Within GGA-PBEsol, BeHg2PbS4 (P-42m, tetragonal) (remark: doubtful: the cell and its end members may not have kept one structure) is found to have an energy relative to the composition-weighted average of BeHg3S4 and BePb3S4 in their P-43m forms of 14.17 meV per atom.
BeHgPb2S4 (P-42m, tetragonal) was studied in r²SCAN (remark: doubtful: the cell and its end members may not have kept one structure), where its energy relative to the composition-weighted average of BeHg3S4 and BePb3S4 in their P-43m forms equals 12.73 meV per atom.